* Ti2H3Se (space group P-3m1): DFT-r2SCAN energy of formation -0.72 eV per atom
* Rb2CdSiTe2Se2 (space group Fmm2): r²SCANh energy of formation -0.92 eV per atom
* Li7Nb7WO24 (space group R3): r²SCANh energy of formation -2.71 eV per atom
* YSbSe (space group P4/nmm): DFT-r2SCAN energy of formation -1.52 eV per atom
* ThAu2Sn (space group P63/mmc): DFT-r2SCAN energy of formation -0.71 eV per atom
* CsHTe (space group P4/nmm): DFT-HSE06 energy of formation -0.61 eV per atom
* La4LuPb3Ge (space group C2/m): DFT-r2SCAN energy of formation -0.82 eV per atom
* alpha-AgVO3: r²SCAN+rVV10 energy of formation -1.86 eV per atom
* MgCdGe2P4 (space group I-4): DFT-r2SCAN energy of formation -0.29 eV per atom
* XeF2 (space group I4/mmm): r²SCAN+rVV10 energy of formation -0.70 eV per atom [lab value: formation enthalpy = -39 kcal/mol (solid, 298 K)]
* HgP2 (space group P63/mmc): optB86b-vdW energy of formation 0.02 eV per atom
* BaMn2OTe2 (space group Imm2): r²SCAN+rVV10 energy of formation -1.54 eV per atom
* Zr3WS8 (space group P312): r²SCAN+rVV10 energy of formation -1.57 eV per atom
* MgZrH4 (space group R3m): DFT-r2SCAN energy of formation -0.44 eV per atom
* Pb3SbF9 (space group P4/nmm): r²SCAN+rVV10 energy of formation -2.56 eV per atom
* K2BaBeI4Br2 (space group Cmc21): DFT-r2SCAN energy of formation -1.63 eV per atom
* InAs7Se12 (space group Pmc21): r²SCAN+rVV10 energy of formation -0.15 eV per atom
* WSi2 (space group P6222), ISPIN = 1: DFT-r2SCAN energy of formation -0.29 eV per atom [lab value: WSi2 (I4/mmm): formation enthalpy = -91.8 kJ/mol]
* Rb12Th6Se19 (space group Cm): r²SCAN+rVV10 energy of formation -1.75 eV per atom
* Hf2O (space group Pnnm): DFT-r2SCAN energy of formation -1.88 eV per atom
* MgGaAlO4 (space group Imma): DFT-r2SCAN energy of formation -2.82 eV per atom
* GeNb2Te4 (space group P-1): r²SCAN+rVV10 energy of formation -0.55 eV per atom
* Cu2GaO4 (space group R-3m): DFT-r2SCAN energy of formation -1.04 eV per atom
* TlCd4O5 (space group I4/m): DFT-PBEsol energy of formation -0.96 eV per atom
* Ti7NbN8SBr7 (space group P4mm): DFT-r2SCAN energy of formation -1.49 eV per atom
* SrSi2O5 (space group Pnma): r²SCAN+rVV10 energy of formation -3.19 eV per atom
* Sc2RhN (space group P4mm): DFT-PBEsol energy of formation -1.48 eV per atom
* bct Sn (space group I4/mmm): r²SCAN+rVV10 energy of formation 0.18 eV per atom [lab value: formation enthalpy = -0.5 kcal/mol, or -0.0217 eV/atom (II)]
* TlPbCuSiO4 (space group P21/c): r²SCAN+U energy of formation -1.76 eV per atom
* V2ReTc (space group Fm-3m): DFT-r2SCAN energy of formation -0.44 eV per atom
* Sc2HOS (space group P3m1): DFT-r2SCAN energy of formation -2.26 eV per atom
* Zr3Nb2Ir3 (space group P63/mcm): DFT-r2SCAN energy of formation -0.76 eV per atom